DFT results

| Formula | Symmetry | System | Method | Remark | E_surf [J/m²] |
|---|---|---|---|---|---|
| HfZrCN | P4/mmm | (110) surface, 9.2 Å film | SevenNet-0 (machine-learned potential) | - | 1.36 |
| InGa2ScN4(11-20) surface | P3m1 | film thickness 6.7 Å | DFT-LDA | doubtful: it includes the strain energy of another functional's geometry | 1.60 |